First-principles data

Q: What does SevenNet-0 (machine-learned potential) give for orthorhombic ZnMgO₂ (space group Pmn2₁)?
A: The formation energy is -2.1 eV per atom.

Task: estimate the DFT (PBE) result for orthorhombic W₂VCN₂ (space group Amm2) (remark: doubtful: it includes the strain energy of another functional's geometry).
Answer: formation energy -0.4 eV per atom

Experimentally, Ta2O5 (β, orthorhombic) has a formation enthalpy of -2045.3 kJ/mol.
Task: estimate the r2SCAN meta-GGA result for tetragonal Ta₂O₅ (space group I4/mmm).
Answer: formation energy -2.9 eV per atom

Q: What does SCAN give for WMo (space group Cmmm) (remark: doubtful: it includes the strain energy of another functional's geometry)?
A: The formation energy is 0.0 eV per atom.

Task: estimate the TPSS result for monoclinic NbTaO₄ (space group P2₁/c) (remark: doubtful: it includes the strain energy of another functional's geometry).
Answer: formation energy -2.5 eV per atom

Task: estimate the DFT (PBE) result for orthorhombic ScLaO₃.
Answer: formation energy -3.5 eV per atom

Task: estimate the PBE+D3 result for NaCuO2 (space group P4/mmm) (remark: doubtful: it includes the strain energy of another functional's geometry).
Answer: formation energy -0.8 eV per atom

Q: What does r2SCAN meta-GGA give for cubic PbHfSr₂O₆ (space group Fm-3m)?
A: The formation energy is -2.7 eV per atom.

Task: estimate the DFT (PBE) result for tetragonal Al₂ScBiO₆ (space group I-42m) (remark: doubtful: it includes the strain energy of another functional's geometry).
Answer: formation energy -2.5 eV per atom

Task: estimate the PBE+D3(BJ) result for W4S3Se5 (space group P3m1) (P3m1 order with 25% unlike pairs).
Answer: formation energy -0.7 eV per atom

Q: What does DFT (PBEsol) give for monoclinic B₆AsSb₅ (space group Cm)?
A: The formation energy is 0.3 eV per atom.

Task: estimate the MACE-MPA-0+D3(BJ) (machine-learned potential) result for trigonal Al₄Se₃S (space group P3m1).
Answer: formation energy -0.7 eV per atom

Task: estimate the DFT (PBE) result for Zr6Mn6CuZn16 (space group Fm-3m).
Answer: formation energy -0.1 eV per atom

Task: estimate the DFT (PBE) result for Pb5S2Se3 (space group R-3m).
Answer: formation energy -0.6 eV per atom

Q: What does DFT-LDA give for trigonal As₃Ga₃N₄Sb₂ (space group P3m1) (remark: doubtful: it includes the strain energy of another functional's geometry)?
A: The formation energy is 0.0 eV per atom.

Task: estimate the PW91 result for trigonal AlRhIr (space group P3m1) (remark: doubtful: it includes the strain energy of another functional's geometry).
Answer: formation energy -0.5 eV per atom

Task: estimate the r2SCAN meta-GGA result for tetragonal AgInO (space group P4/mmm).
Answer: formation energy -0.3 eV per atom

Task: estimate the DFT (PBE) result for Y10Ge3Si3 (space group P-62m).
Answer: formation energy -0.8 eV per atom

Task: estimate the DFT (PBEsol) result for orthorhombic ZnCdO₂ (space group Pmc2₁).
Answer: formation energy -1.2 eV per atom

Q: What does DFT (PBE) give for Mo2ZrSi2 (space group I4/mmm) (remark: doubtful: it includes the strain energy of another functional's geometry)?
A: The formation energy is -0.4 eV per atom.

Q: What does SCAN give for hexagonal ReSTe (space group P6₃mc) (remark: doubtful: it includes the strain energy of another functional's geometry)?
A: The formation energy is 0.0 eV per atom.

Task: estimate the DFT (PBEsol) result for tetragonal PdScCu₂ (space group P4/mmm).
Answer: formation energy -0.4 eV per atom

Q: What does DFT (PBE) give for monoclinic WTa₂CN₂ (space group Pm)?
A: The formation energy is -0.6 eV per atom.

Task: estimate the PBE+U result for orthorhombic Gd₃GeSi (space group Cmmm).
Answer: formation energy -0.7 eV per atom